DFT results

* Hf3TiCN3 (space group P4mm), under biaxial strain of -1% in the (110) plane: DFT-r2SCAN calculated electronic band gap 0.0 eV
* AlP (space group P63/mmc), at 2 GPa: rev-vdW-DF2 average volume per atom 23 Å3/atom
* RuO4 (space group C2/c), +0.75% biaxial strain in the (100) plane: DFT (LDA) me* 2.93 m0
* monoclinic NaNiO2: DFT-r2SCAN calculated electronic band gap 0.3 eV
* Ge9Si2C5 (space group Pm): optB88-vdW average volume per atom 18 Å3/atom
* Sr2RuO2S2 (space group Imm2): DFT-r2SCAN longest S–neighbour distance in the first coordination sphere 3.354 Å
* GaCl3, two-dimensional (2D) nanosheet: DFT-PBEsol average in-plane Young's modulus of the sheet 30.27 N/m
* moissanite-6H (SiC), relaxed from P63mc: SCAN (remark: doubtful: it includes the strain energy of another functional's geometry) energy relative to the P3m1 phase -1.15 meV per atom
* Al4P2AsSb (space group Pmm2), +1% uniaxial strain parallel to [100]: DFT-PBE lowest zone-center optical phonon frequency (negative if imaginary) 72.18 cm-1
* GaSe, two-dimensional (2D) nanosheet: PBE0@PBE CBM depth below vacuum 3.0 eV
* SnGeSeTe, two-dimensional (2D) nanosheet, +1.6% uniaxial strain along the shortest lattice vector: rSCAN (remark: doubtful) CBM depth below vacuum 3.3 eV
* LiCu3Sn2 (space group P-3m1): DFT-PBE formation energy per atom 0.0 eV/atom
* ordered W0.5Mo0.5O3 (space group Cmcm), ordered Cmcm structure with 100% unlike-atom pairs: DFT-r2SCAN (remark: doubtful: it includes the strain energy of another functional's geometry) formation energy per atom -2.2 eV/atom
* PdTe2, two-dimensional (2D) nanosheet, in-plane strain: -1%, biaxial: DFT-PBEsol strain energy 1.554 meV per atom, mean in-plane 2D stress (positive = tensile) -0.378 N/m
* MgZn2O3 (space group Cm), -1.6% biaxial strain in the (001) plane: PET-OMat-S (machine-learned potential) strain energy 4.003 meV per atom, average of the two in-plane principal stresses (tension taken as positive) -3.305 GPa
* T-phase BiFeO3, under biaxial strain of +1.6% in the (001) plane: rev-vdW-DF2 me* 1.95 m0
* In3GaAl2P6 (space group P3m1): PBE0@PBE calculated minimum direct band gap 2.318 eV
* MgGeN2 (space group R-3m), under biaxial strain of -1% in the (0001) plane: DFT-PBEsol (remark: without LO-TO splitting) ω_max(Γ) 685 cm-1
* SrCaSn2O6 (space group Fm-3m): MACE-MPA-0 (machine-learned potential) average volume per atom 14 Å3/atom
* Mn2SeTe (space group P-6m2), -3.6% uniaxial strain along [0001]: DFT-PBEsol net magnetization 0.0 μB/atom
* Ag2PbAsI (space group P3m1): DFT-PBEsol (remark: doubtful) orientationally averaged electronic relative permittivity εr,∞ 18.60, long-wavelength index of refraction (isotropic average) 4.313
* LaOCl, two-dimensional (2D) nanosheet: PET-MAD-S 1.6+D3(BJ) (machine-learned potential) average in-plane Young's modulus of the sheet 91.23 N/m
* RhCu (space group P-6m2): DFT-PBE average volume per atom 13 Å3/atom
* Ir4Mn3Al (space group Im-3m): DFT-r2SCAN average volume per atom 14 Å3/atom